Calculated properties

Compound & Case & Method & Remark & ΔE$_{diss}$(0 K) [eV] \\
\hline
the gas-phase dissociation InBr3(PMe3)⁻ → InBr3⁻ + PMe3 & - & ωB97M-V//ωB97X-D3(BJ) & not checked against measurements & 0.48 \\
CO elimination from gaseous Co(CO)$_2$(NO)⁺ yielding Co(CO)(NO)⁺ & - & ωB97M-V//ωB97X-D3(BJ) & not checked against measurements; unsure, as CCSD(T) disagrees; spin-contaminated & 1.14 \\
Br⁻ formation from gas-phase GaFBr⁻ by neutral loss of GaF & - & ωB97M-V//ωB97X-D3(BJ) & not checked against measurements & 1.05 \\
the gas-phase dissociation AlMeBr2⁻ → AlMeBr⁻ + Br & - & ωB97M-V//ωB97X-D3(BJ) & not checked against measurements & 3.53 \\
F⁺ elimination from CoHF⁺ in vacuum to yield CoH & - & ωB97M-V//ωB97X-D3(BJ) & not checked against measurements; spin-contaminated & 11.83 \\
the gas-phase dissociation MnI(CO)4⁺ → Mn(CO)4⁺ + I & - & ωB97M-V//ωB97X-D3(BJ) & not checked against measurements; far from the other functionals; a ground state's spin is unsure & 1.94 \\
reaction CrOF$_3$⁺(g) → CrF$_3$⁺(g) + O(g) & - & ωB97M-V//ωB97X-D3(BJ) & not checked against measurements; unsure, as CCSD(T) disagrees; the double hybrid and the other functionals disagree & 3.29 \\
anion dissociation (InBrI⁻ → InI⁻ + Br, gas phase) & - & ωB97M-V//ωB97X-D3(BJ) & not checked against measurements & 4.11 \\
the gas-phase dissociation Hf(OMe)4⁺ → Hf(OMe)3 + OCH3⁺ (rearranged) & - & ωB97M-V//ωB97X-D3(BJ) & not checked against measurements & 3.13 \\
gas-phase reaction Rh(O$_2$CH)$_2$⁻ → Rh(O$_2$CH)⁻ + O$_2$CH & - & ωB97M-V//ωB97X-D3(BJ) & not checked against measurements; a ground state's spin is unsure & 5.05 \\
Cl⁺ elimination from HfCl$_2$⁺ in vacuum to yield HfCl & - & ωB97M-V//ωB97X-D3(BJ) & not checked against measurements & 10.58 \\
gas-phase dissociation AlMe(OSiH3)⁺ → Al(OSiH3) + CH3⁺ & - & ωB97M-V//ωB97X-D3(BJ) & not checked against measurements & 4.57 \\
Br⁺ elimination from SiOClBr⁺ in vacuum to yield SiOCl & - & ωB97M-V//ωB97X-D3(BJ) & not checked against measurements & 4.81 \\
the gas-phase dissociation SnCl3(NMe2)⁺ → SnCl3⁺ + NMe2 & - & ωB97M-V//ωB97X-D3(BJ) & not checked against measurements & 2.87 \\
gas-phase dissociation Ru(EtCp)Me(CO)⁻ → Ru(EtCp)(CO) + CH3⁻ & - & ωB97M-V//ωB97X-D3(BJ) & not checked against measurements & 3.74 \\
the gas-phase dissociation NMe2⁺ → MeN=CH2⁺ + H & parent molecule: dimethylaminyl radical & ωB97M-V//ωB97X-D3(BJ) & not checked against measurements; a ground state's spin is unsure; the ion is taken intact, though it has a lower isomer & 1.62 \\